PET-OMat-S (machine-learned potential) predicts that tetragonal MgPtPd2 (space group P4/mmm) (biaxially strained by -2% in the (001) plane) has a cell volume per atom of 15.4 A^3/atom.
DFT-r2SCAN predicts that rhombohedral TiNb5N6 (space group R32) has a basal-plane resistivity due to electron-phonon scattering at 300 K of 27.00 μΩ cm, a phonon-induced electrical resistivity in the c direction at 300 K of 41.84 μΩ cm, an electron-phonon coupling constant λ of 0.235 and an electron mean free path at 300 K of 6.820 nm.